1. Y2Co2Te (P63/mmc): r²SCAN enthalpy of formation -0.74 eV/atom